According to HISS, a Si dangling bond (backed by two Ge and one Si) near the interface of HfO2/SiO2 on Si0.75Ge0.25(001) strained to Si (0.6 Å into the Si0.75Ge0.25 from interface 4, the lower (001) face of Si0.75Ge0.25 against SiO2, total charge -1, reaction: Si-H → bare Si + H in a nearby bond) (remark: one path at one site in one model; the bonds that change differ from those named; the same calculation in HSE06 missed its lab check) has an energy of the transition state relative to the neutral passivated site alone and an electron at the conduction edge of Si0.75Ge0.25 of 2.88 eV and an energy of the final state relative to the neutral passivated site alone and an electron at the conduction edge of Si0.75Ge0.25 of 2.27 eV.